Calculated properties

We ran r2SCAN ΔSCF on r2SCAN+rVV10 geometries on a surface Ir atom (bonded to 9 Ir, and to Ta of the adsorbate; 0.1 Å above the adsorbate-free surface's top heavy atom) beside intact adsorbed TaF5 on clean Ir(111) (0.98 nm⁻² coverage) (remark: its lab check passed, but had no case like this) and found that its Ir 4f7/2 core-level binding energy relative to EF (calibrated against one experimental peak) is 60.28 eV, its Ir 4f7/2 BE shift from the substrate signal is -0.53 eV, its Ir 4f7/2 core-level shift excluding final-state screening, relative to the same line of the substrate is -0.69 eV and its core-hole screening contribution to the Ir 4f7/2 BE shift relative to the substrate signal is 0.16 eV. When a free-standing 4.12 nm thick (001) film of tetragonal NbAs (I41md, #109) (28 atomic planes, asymmetric termination (top: Nb), 300 K, I ∥ in-plane <100> axis of higher conductance, from atomic-sphere weights) is calculated with r2SCAN (remark: magnetic here, unlike the bulk, perhaps spuriously; very sensitive to the Fermi level), the fraction of the ballistic conductance carried by layer 25 from the top (Nb) is 6.5 %, the fraction of the ballistic conductance carried by layer 26 from the top (As) is 1.5 %, the fraction of the ballistic conductance carried by layer 27 from the top (Nb) is 8.6 % and the fraction of the ballistic conductance carried by layer 28 from the top (As) is 7.9 %. When the reaction O-H* + Si2Cl6 → O-Si(SiCl3)Cl2* + HCl (first ligand exchange; SiCl3 = trichlorosilyl) on OH- and H-covered AlN(10-10), each outermost Al bearing one OH and each outermost N one H (0.93 nm² surface cell) is calculated with HSE06-D3(BJ)//r2SCAN+rVV10 (remark: r2SCAN+rVV10 missed its lab check on barriers; a barrierless path may exist; a lower path may exist), the activation energy with respect to the adsorbed reactant is 0.44 eV, the apparent activation energy (TS relative to the separated reactants) is -0.38 eV, the reverse barrier height with respect to an intermediate is 1.17 eV and the Ea,overall incl. desorption (largest energy increase from any state to a later one) is 0.55 eV. We ran HSE06 on a carbon-for-oxygen substitution (C_O) in rutile SnO2 (-1 charge state with 1 unpaired e⁻) and found that its minimum principal value of the onsite force-constant tensor Φii of the carbon atom is 4.8 eV/Å², its on-site force constant of C along the intermediate principal axis is 21.6 eV/Å² and its on-site IFC of C (stiffest axis) is 34.2 eV/Å². When an yttrium-for-hafnium substitution complexed with an yttrium-for-hafnium substitution (Y_Hf–Y_Hf) in zircon-type HfSiO4 (most stable geometry for each charge state) is calculated with HSE06 (remark: the supercell may bias an open shell's anisotropy; not checked against measurements), the slope of defect formation energy vs. (001) biaxial tensile strain, charge state -1, Fermi level at VBM is -366 meV/%, the dE_f/dε for uniaxial stress ∥ [100] (ε > 0 in tension, q = -1, EF = E_VBM, min. over orientations) is -191 meV/% and the maximum strain derivative of the defect formation energy over orientations, uniaxial tension along [100], charge state -1, Fermi level at the VBM is -158 meV/%. We ran LAK on r2SCAN geometries on an O atom (bonded to 1 In, 1 Ga and 2 Zn; 3.21 Å from the defect) at an O vacancy with one H 2.2 Å away (charge -1; as H on metal; the missing O was bonded to 2 In and 2 Ga; the metals nearest to the vacant site are In at 1.5 Å, Zn at 1.7 Å, In at 2.3 Å, Ga at 2.8 Å and Ga at 3.7 Å) in amorphous mixed oxide of indium, gallium and zinc in the atomic proportions 4:2:3 (remark: such values missed their lab check; a learned potential made the glass; metals trap two of the electrons, and in HSE06 such forms are almost never as stable as charge +1) and found that its ¹⁷O quadrupole coupling C_Q (eQV_zz/h) is 3.29 MHz. We ran LC-ωPBE-D3(BJ)/SMD//B3LYP-D4 on the aqueous cleavage of the Si-O bond of Si(NH2)3-OSiH3 (a cluster model of silicon oxynitride) by H2PO4⁻ (3 further explicit waters, etchant at 1 mol/L, associative path) (remark: this method missed its lab check) and found that its G_rel (TS4, Si-O formation, 25 °C, zero at separated reactants) is 16.4 kJ mol⁻¹, its ΔG for forming the fourth intermediate, an adduct, from the isolated reactants at 25 °C is -86.9 kJ mol⁻¹, its ΔG(TS5) vs. separated reactants (H transfer, 25 °C) is -17.5 kJ mol⁻¹, its ΔG of the fifth intermediate (adduct) vs. separated reactants at 25 °C is -39.6 kJ mol⁻¹, its Gibbs energy of the sixth transition state relative to the separated reactants (Si-O breaks and H transfer, 25 °C) is 13.0 kJ/mol and its Gibbs energy ΔG of the post-reactive complex relative to the reactants at infinite separation (25 °C) is -49.0 kJ mol⁻¹. We ran PBEsol on the band of the La-O stretch of O bonded to Hf and La (mixed with the skeletal bend at Hf bonded to three N and O; 2 modes per cell) at the reacting site after the step La-O-H* + Hf(NMe2)4 → La-O-Hf(NMe2)3* + HNMe2 (earlier: LaCp3 binds at O-H and loses Cp as CpH, then H2O replaces the grafted group's Cp with OH, releasing CpH (twice)) on α-cristobalite SiO2(101) with a single-silanol density of 4.9 nm⁻² (cell area 1.6 nm²) (remark: not checked against measurements; another conformer than in r2SCAN+rVV10; other bonds also changed, which the equation doesn't show; the product may have lower forms; less sure, as it couples to atoms that were held) and found that its integrated IR absorption intensity per cell, polarised along the surface normal is 2.2 km/mol. We ran rev-vdW-DF2//r2SCAN+rVV10 on the etch step (*Ge)(*Si)(*SiF)SiF + F(g) → Si-F-Si, with the radical bridging the two atoms whose bond has parted (F• breaking the Si-Si dimer bond; Ge in place of one of the site's Si neighbours) on mono-F-terminated Si(100)-(2×1) (one F bonded to each dimer atom) (1.18 nm² surface cell) (remark: not checked against measurements; its electronic state is in doubt) and found that its energy of the product relative to the separated reactants is -3.98 eV. When Al on Ge's site next to interstitial H in alpha-quartz GeO2 (P3121) (charge 0, C1 symmetry, atom: the defect's H, with 1 O as neighbours) is calculated with r2SCAN, the highest single-atom vibrational wavenumber with all other atoms frozen is 3338 1/cm, the Einstein wavenumber along the intermediate principal axis (all other atoms fixed) is 1146 1/cm and the lowest vibrational wavenumber from the single-atom partial Hessian (all other atoms frozen) is 585 1/cm. We ran HISS on O interstitial in low-density amorphous InGaZnO4 (5.53 g/cm³) (at a site where it rests at charge 0 as a peroxide ion, with O bonded to Ga at 1.86 Å, and O bonded to Zn at 2.12 Å, Zn at 2.14 Å, In at 2.22 Å, Fermi level at the conduction band minimum, against ½O2) (remark: a learned potential made the glass; not checked against measurements, and a related check on crystals missed; a single hole may be bound too weakly; one site in one model) and found that its charged-state formation energy (q = -1) is -0.54 eV. We ran rev-vdW-DF2 on the reaction SiCH3* → CH3* + Si* on Si/Ti-terminated C54-TiSi2(131) (axes a < b < c) and found that its dTS(C-Si), breaking bond is 3.08 angstrom, its rigid-slab imaginary frequency at the first-order saddle point, given as a positive number is 80 1/cm, its q_Bader(ads) at the TS is -0.54 e and its ZPE difference between transition state and initial state is -0.09 eV. We ran HSE06 on V_O defect in the interface region of Al2SiO5 on GaN(0001) (1.1 Å deep in amorphous Al2SiO5, from the N-face GaN(000-1) interface (no. 2), at a site with bonds to 2 Al and 1 Si) (remark: one site in one model; this method missed its lab check) and found that its 27Al isotropic hyperfine interaction at the main spin-bearing atom, charge state +1 is 155.6 MHz. We ran LC-ωPBE-D3(BJ)/SMD//B3LYP-D4 on H2F3⁻-mediated Si–N bond breaking in the Si(NH2)(OH)2-N(SiH3)2 cluster model of silicon nitride in water (explicit solvation by 3 further H2O, 1 mol dm⁻³ etchant, by an associative mechanism) (remark: this method missed its lab check) and found that its Gibbs free energy of the third intermediate (adduct) relative to the separated reactants at 25 °C is -29.4 kJ mol⁻¹ and its Gibbs energy ΔG of the post-reactive complex relative to the reactants at infinite separation (25 °C) is -61.7 kJ mol⁻¹. When the removal of one surface atom as GaCl(g) on initially bare GaAs(110) surface at HCl coverage of 6.7 nm⁻² (1.35 nm² surface cell) is calculated with HSE06//r2SCAN+rVV10 (remark: not checked against measurements; a rebuilt layer, which a real surface needn't reach; an upper bound), the energy of removal at the most favourable site found, using surface ligands where any are needed is 1.91 eV. We ran ωB97X-D3(BJ) on the reactant complex of the gas-phase insertion Pt(MeCp)(CH3)3 + GeH2 → Pt(GeH2CH3)(MeCp)(CH3)2 (in the singlet electronic state) and found that its Pt–C distance (bond broken in the reaction) is 2.02 angstrom, its Pt-C MBO (bond broken on reaction) is 1.05, its Pt–Ge distance (bond formed in the reaction) is 2.46 angstrom, its Mayer bond order (MBO) of the Pt–Ge bond created during the reaction is 0.70, its Ge–C distance (bond formed in the reaction) is 3.36 angstrom and its Mayer bond order (MBO) of the Ge–C bond created during the reaction is 0.00. When gaseous Ni(CO)2(PF3) (name: dicarbonyl(trifluorophosphine)nickel) is calculated with G0W0@ωB97X-D3(BJ)//ωB97X-D3(BJ) (remark: not checked against measurements), the binding energy of occupied level 7, counted from the highest, with levels of like energy grouped is 16.3 eV, the binding energy of occupied level 8, counted from the highest, with levels of like energy grouped is 16.3 eV, the binding energy of occupied level 9, counted from the highest, with levels of like energy grouped is 16.3 eV, the binding energy of occupied level 10, counted from the highest, with levels of like energy grouped is 17.5 eV, the binding energy of occupied level 11, counted from the highest, with levels of like energy grouped is 18.7 eV and the binding energy of occupied level 12, counted from the highest, with levels of like energy grouped is 19.3 eV. We ran r2SCAN on HSE06 geometries on a nitrogen self-interstitial complexed with a silicon-for-gallium substitution (N_i–Si_Ga) in wurtzite GaN (charge +1, spin 1/2, about Cs symmetry, nucleus: N with 1 N at 1.35 Å and 2 Ga at 1.90 Å, part of the defect and with the most spin) (remark: in a test radical the isotropic part was over 25% off the all-electron value) and found that its isotropic part of the nitrogen-14 hyperfine tensor is 50.3 MHz and its ¹⁴N anisotropic hyperfine constant b (A∥ = a + 2b) is 35.5 MHz. We ran LAK on r2SCAN geometries on InGaZnO4 (R3m) with Ta on 11.1% of the Zn sites (1.4×10²¹ cm⁻³) (crystal with Ga and Zn in separate layers, periodic array of neutral dopants, at the undoped r2SCAN lattice, site symmetry m, no spin-orbit coupling) (remark: not checked against measurements; another form is close in energy, and other methods may prefer it) and found that its doped-to-undoped band velocity ratio at the Fermi surface, corrected for supercell band folding is 1, its Fermi-surface spectral weight of the unfolded band is 95 %, its Ta band character at EF is 1.9 % and its Fermi-surface band character from the original atom on the dopant site, before substitution is 1.2 %. We ran optB88-vdW//rev-vdW-DF2 on Hf(CH3)2* → Hf(CH3)* + CH3* on the Si-terminated HfSi(210) surface (b < c < a) (remark: this method puts whole depositions too far uphill) and found that its ΔE_rxn (species adsorbed separately) is 1.06 eV. When gaseous SeBr4 (name: selenium tetrabromide) is calculated with binary-encounter-Bethe (BEB) theory on G0W0 levels//ωB97X-D3(BJ) (remark: this method missed its lab check), the maximum total EI cross section is 22.0 Å². We ran TASK on r2SCAN+rVV10 geometries on 2H-MoTe2 (P63/mmc) with P on 1% of the Te sites (2.6×10²⁰ cm⁻³) (bulk layered crystal, periodic array of neutral dopants, at the undoped r2SCAN+rVV10 lattice, no spin-orbit coupling) (remark: not checked against measurements; one dopant per cell can't show mixed charge states) and found that its free carriers per dopant in the host bands is 0.00. When the entrance-channel complex of the gas-phase Sn(NH2)Cl + NH3 → Sn(NH2)2 + HCl protolysis (in the singlet electronic state) is calculated with r2SCAN-D4//ωB97X-D3(BJ) (remark: not checked against measurements), the enthalpy at 298 K with respect to the infinitely separated reactants is -63.0 kJ mol⁻¹. When the arsenic interstitial (As_i) in trigonal Te (P3121, #152) is calculated with HSE06 (remark: an unsure finite-size correction; a lower state may be missing; spin-orbit coupling matters here, and is left out; a charge may not be stable; this method missed its lab check), the (3+/1+) transition level above the valence band is 0.07 eV, the (3+/1+) transition level below the conduction band is 0.55 eV, the donor ionization energy (1+/0) is 0.24 eV and the (0/1-) acceptor level below the conduction band is 0.18 eV.